compound & case & method & remark & result \\
\hline
bare rutile-phase TiO₂(110) slab & etch step CF3I(g) → CF3 (on 1 O and 1 Ti) + I (on 1 Ti) (CF3I breaking its C-I bond), surface unit cell of 1.15 nm² & r²SCAN+rVV10 & not checked against measurements; sensitive to the slab's thickness & reaction barrier with respect to the adsorbed reactant 1.99 eV; E_TS relative to the separated reactants 1.35 eV; reverse reaction barrier 3.41 eV; overall activation energy, taken as the largest climb from any state to a later one 1.99 eV \\
gas-phase ion-pair formation e⁻ + Sn(O)Me2 → SnMe2⁺ + O⁻ + e⁻ & - & r²SCAN-D4//ωB97X-D3(BJ) & not checked against measurements & thermochemical reaction threshold ΔE(0 K) 9.86 eV \\